[rev-vdW-DF2] substitutional Ir at a site 1.2 Å below the Rh(110) surface (remark: this method missed its lab check on pure metals): energy to replace one rhodium atom with iridium using the elemental solids as reservoirs = -0.10 eV, segregation energy E_seg with respect to the same type of site at a depth of 5.2 Å (negative if this site is favoured) = -0.05 eV
[rev-vdW-DF2] OH-terminated monoclinic HfO₂(001) (7.6 bridging OH nm⁻²), band of the Hf-O stretch of O bonded to two Hf (mixed with the antisymmetric Hf-O stretch of O bonded to three Hf; skeletal bend at Hf bonded to Cl and four O; one mode per cell) at the reacting site after the step O-H* + (O)2HfCl2* → (O)3HfCl* + HCl (earlier: HfCl4 binds at O-H and loses Cl as HCl, then the grafted group loses Cl as HCl to another O-H; one surface proton had also moved), 1.1 nm² cell (remark: not checked against measurements; the product may have lower forms; less sure, as it couples to atoms that were held): infrared band strength per cell for out-of-plane polarisation = 9.4 km/mol
[PBEsol on r²SCAN geometries] TiAlN2 (I41/amd), In migration by the vacancy mechanism, an ordered alloy, on N's site, paired with a vacancy of N (remark: not checked against measurements; an upper bound; activation energies built on it missed their lab check): migration energy along [010] = 3.36 eV, Em (3D), upper bound = 3.36 eV, energy of the highest solute–vacancy exchange transition state above the lowest-energy solute–vacancy pair = 1.53 eV
[DFT (LDA)] polar orthorhombic (Pca21) HfO2 with Eu on 18.8% of the cation sites and compensating vacancies on 4.69% of the O sites, stress-free, one quasi-random Hf26Eu6O61 cell, single domain, axis 1 the long one and 3 along the polarization as counted from fluorite (remark: not checked against measurements; the polar phase is strongly distorted; a more distorted form of the stress-free polar phase is lower; functionals disagree widely): e33 = -1.31 C m⁻²
[rev-vdW-DF2] atomic B adsorbed on Ir(111) precovered with 21.3 B per nm², 1.03 nm² cell (remark: this method missed its lab check on clean surfaces; the search may have missed a lower arrangement of the layer): E_form using BH₃ gas and H₂ gas as references = -1.06 eV, shift in adsorption energy vs. the clean surface (positive if weaker) = 0.42 eV
[HSE06 on r²SCAN+rVV10 geometries] RP Ba₅Ti₄O₁₃, stress-free (remark: not checked against measurements): energy of formation from 4 perovskite BaTiO₃ plus 1 rock-salt BaO = -401.4 meV per formula unit
[ωB97X-D3(BJ)] gaseous CoCp(CO)(NMe3)⁻, doublet, in loosely held pieces, anion of: carbonyl(cyclopentadienyl)(trimethylamine)cobalt: minimum internuclear distance r_min(Co–C) = 1.687 Å, R_Co–N = 4.397 Å
[HSE06 (partly with r²SCAN force constants) + T-matrix] MgO (Fm-3m), Cu on Mg's site, charge -1 (remark: not checked against measurements; the defect's scattering is probably a little low; a charged defect's resonance can depend on the cell's size): lowest resonance frequency of phonon scattering from scattering phase shifts, sharp and broad resonances alike = 3.3 THz
[r²SCAN+rVV10] α-cristobalite SiO2(101) with 4.9 single silanols per nm², band of the bend of OH bonded to Si (the higher in wavenumber of 2 such; one mode per cell) at the reacting site after the step O-SiMe3* + ZnEt2 → O-ZnEt* + SiMe3Et (earlier: SiMe3(NMe2) binds at O-H and loses NMe2 as HNMe2), 1.6 nm² cell (remark: not checked against measurements; the product may have lower forms): infrared band strength per cell for out-of-plane polarisation = 19 km/mol
[r²SCAN with semicore states] amorphous In2O3, In atom (bonded to 6 O at 2.15 to 2.38 Å) (the higher in coupling of 2 such), defect-free, quenched sample 5 (remark: such values missed their lab check, which had only other elements; a learned potential made the glass): ¹¹⁵In NQCC (C_Q) = 173 MHz
[DD-PBE0 on HSE06 geometries] c-boron nitride, antisite boron on the nitrogen sublattice (B(N)), charge +3, spin 1/2, about C1 symmetry, nucleus: B with 3 N at 1.48 to 1.60 Å and 1 B at 1.67 Å, 1.67 Å from the atom with the most spin (remark: this charge is never the stable one; the sign means little, as η is near 1): e²qQ/h for ¹¹B = 1.73 MHz
[r²SCAN+rVV10//rev-vdW-DF2] dissociation of adsorbed cyclo[CH(SiCl₃)CHCHCHCH] into adsorbed Cp and adsorbed SiCl₃ on Sc/Si-terminated ScSi(010), with axes c < a < b (remark: the same calculation in rev-vdW-DF2 missed its lab check; no saddle was found on the path): energy of the highest point on the proposed path relative to the adsorbed reactant = 0.02 eV, E_max(proposed path) − E(gas-phase reactant) = -1.84 eV
[DFT-r2SCAN] cubic zirconium(III) nitride (Fm3̄m, No. 225), in shear on (001) along [100], other stresses relaxed (remark: this method missed its lab check): ideal shear strength τ_max (first peak of true stress vs. strain) = 31.9 GPa, normalized ideal shear strength τ_max/G = 0.252
[PBEsol on HSE06 geometries] hexagonal gallium mononitride, aluminum–magnesium defect pair (Al(Ga)–Mg(Ga)), charge 0, spin 1/2, about C1 symmetry, nucleus: Al with 4 N at 1.85 to 1.91 Å, part of the defect, 3.8 Å from the atom with the most spin (remark: may not be the lowest state of this charge; not fully relaxed; the cell is far too small for this state; not a gapped ground state in this method; the isotropic part lacks core polarization): a_iso(²⁷Al) = -2.56 MHz, ²⁷Al anisotropic hyperfine constant b (A∥ = a + 2b) = 0.10 MHz
[r²SCAN-D4//ωB97X-D3(BJ)] vapor-phase conversion of ZrF₄ and SiH₂I₂ into ZrF₃I and SiH₂FI by exchange of ligands (remark: not checked against measurements): enthalpy of activation at 298 K (singlet pathway, from separated reactants) = 34.1 kJ/mol
[LAK on r²SCAN geometries] amorphous In-Ga-Zn oxide (In:Ga:Zn = 2:1:3), O atom (bonded to 1 Ga and 3 Zn; 3.24 Å from the defect) at an O vacancy holding one H (charge -1; as H on metal; the missing O was bonded to 3 In; nearest metals In at 2.1 Å, In at 2.6 Å, In at 2.6 Å, Ga at 2.6 Å and Ga at 3.1 Å) (remark: such values missed their lab check; a learned potential made the glass; the structure isn't a minimum in HSE06; it may ionize in a larger cell; metals trap two of the electrons, and in HSE06 such forms are almost never as stable as charge +1): C_Q(¹⁷O) = -1.22 MHz
[PBE0-D3(BJ)//ωB97X-D3(BJ)] insertion Sn(CH₃)₄(g) + SiCl₂(g) → Sn(SiCl₂CH₃)(CH₃)₃(g): molar reaction enthalpy ΔrH at T = 298 K = -209.5 kJ/mol
[r²SCAN+rVV10 + harmonic transition-state theory on rescaled rev-vdW-DF2 geometries and vibrations] outward diffusion of B at the Si-terminated ZrSi2(021) surface, axes c < a < b, 1.6 B atoms/nm², from its most stable site 2.58 to 5.16 Å deep to that up to 2.58 Å deep (remark: not checked against measurements; metastable, as a structure with a displaced host atom lies lower; the saddle leads to a state with a displaced host atom): lg(k/s⁻¹) at 200 °C = 5.5, lg(k/s⁻¹) at 300 °C = 6.8, lg(k/s⁻¹) at 400 °C = 7.6
[r²SCAN+rVV10] OH-terminated monoclinic ZrO₂(001) (7.5 bridging OH nm⁻²), band of the O-H stretch of hydrogen-bonded OH bonded to two Zr (the higher in wavenumber of 2 such; one mode per cell) at the reacting site after the step O-H* + MoO2Cl2 → O-MoO2Cl* + HCl, 1.1 nm² cell (remark: such values missed their lab check in r2SCAN+rVV10; the product may have lower forms): harm. freq. = 3441 cm^-1, harmonic freq. (deuterated, H → D) = 2505 cm^-1
[r²SCAN on HSE06 geometries] α-aluminium oxide (R3̄c, No. 167), zirconium–zirconium defect pair (Zr(Al)–Zr(Al)), charge +1, spin 1/2, about D3 symmetry: total net spin on aluminum atoms = 0.02 electrons, total net spin on oxygen atoms = 0.29 electrons, total net spin on zirconium atoms = 0.70 electrons
[harmonic transition-state theory on RPBE//rev-vdW-DF2] reaction Al(Me-amd)Cl2* → Al(Me-amd)Cl* + Cl* on Al-terminated NiAl(100), Me-amd: N,N'-dimethylacetamidinate: log₁₀ of the forward rate constant kf (s⁻¹) at 200 °C = 8.3, log₁₀ of the forward rate constant kf (s⁻¹) at 300 °C = 9.1, log₁₀ of the forward rate constant kf (s⁻¹) at 400 °C = 9.7, common logarithm of the rate constant of the back reaction in s⁻¹ per site, at 300 °C and unit coverages = 6.5, log10 of the fraction of gas-phase collisions with the surface that lead to reaction at 300 °C = -0.1
[DFT-r2SCAN] orthorhombic nickel trialuminide (Pnma, No. 62), cementite-type structure, axes c < a < b, in tension along [100], other stresses relaxed: tensile Cauchy stress σ at a strain of 15% = 12.8 GPa
[r²SCAN+rVV10] single H atom on free-standing 1L h-BN with a single B vacancy rimmed by 3 substitutional O atoms, at the transition state for passing through: total spin magnetic moment = 1 μ_B
[LAK on r²SCAN geometries] amorphous gallium zinc oxide with an atomic Ga:Zn ratio of 2:1, O atom (of those within 4 Å) whose 1s level changes most at interstitial H (charge -1) (remark: such values missed their lab check; a learned potential made the glass; some sites include a lasting rearrangement of the glass; most sites probably have a lower form): average absolute ¹⁷O quadrupole coupling constant C_Q for 32 sites = 4.13 MHz, 32-site minimum of the magnitude of C_Q = eQV_zz/h for O-17 = 2.03 MHz, upper end of the range of ¹⁷O C_Q magnitudes across 32 sites = 5.97 MHz, ¹⁷O NQCC (C_Q) magnitude scatter (1σ, N = 32 sites) = 1.18 MHz, ¹⁷O C_Q magnitude (mean of the 14 sites with 2 Ga and 1 Zn neighbors) = 4.50 MHz, ¹⁷O C_Q magnitude (mean of the 4 sites with 2 Ga and 2 Zn neighbors) = 2.50 MHz